With r2SCAN+rVV10, we obtain for a surface O atom (bonded to Si, and to Ru of the adsorbate; 0.3 Å below the adsorbate-free surface's top heavy atom) beside the adsorbed product of the step O-H* + Ru(EtCp)(dmpd) → O-Ru(dmpd)* + EtCpH (dmpd = 2,4-dimethylpentadienyl) on α-cristobalite SiO2(101) with 4.9 Q³ silanols/nm² (adsorbed at a surface density of 0.61 × 10¹⁴ per cm²) (remark: the product may have lower forms) an O-Si bond distance of 1.58 angstrom and an O(surface)-Ru(adsorbate) bond distance of 2.00 angstrom.
Calculations on an O interstitial defect paired with an O interstitial defect in β-Si3N4 (P6_3/m, hexagonal) (defect charge -1, C1 point symmetry) with r2SCAN yield a smallest bond length r(O–Si) at the defect centre of 1.592 angstrom, a mean bond length d_O–Si over 2 bonds of the defect O whose shortest bond to Si is the longer of the two of 1.661 angstrom, a length of the defect's N-N bond of 1.371 angstrom and a net μ_spin of 1 μB.
Calculations on an O atom (bonded to 2 Si of the surface) of reacted N2O (split into N2 (with no bond to the surface) and O (on Si)) on Si(100)-(2×1), with one Cl on each dimer atom (coverage 0.85 per nm²) with r2SCAN+rVV10 (remark: other products may be lower) yield an adsorbate–surface O–Si bond length of 1.64 angstrom and a perpendicular height above the outermost heavy atom of the adsorbate-free substrate of -1.3 angstrom.
With r2SCAN+rVV10, we obtain for a surface O atom (bonded to Si, and to Mo of the adsorbate; level with the adsorbate-free surface's top heavy atom) beside the adsorbed product of the step O-H* + MoO2Cl2 → O-MoO2Cl* + HCl on Si0.5Ge0.5(100) with OH and H coadsorbed at the Si and Ge sites, respectively, of every dimer, on alternate sides of the row (adsorbed at a surface density of 0.82 × 10¹⁴ per cm²) (remark: one random arrangement of the alloy; the product may have lower forms) an O-Si bond distance of 1.69 angstrom and an O(surface)-Mo(adsorbate) bond distance of 1.83 angstrom.
With RPBE at r2SCAN's lattice, we obtain for an O interstitial defect paired with a substitutional P impurity at the C site in 4H-SiC (4H, q = -1, Cs symmetry) (remark: the structure may be metastable in r2SCAN) a smallest bond length r(O–Si) at the defect centre of 1.662 angstrom.